Calculated properties

According to SevenNet-l3i5+D3(BJ) (machine-learned potential), the In2AlP2As(0 1 0) surface in Cm (4.1 Å film) has a surface energy of 0.74 J/m².
According to r2SCAN, Sn5Si3 in P-43m has a bulk modulus of 57 GPa.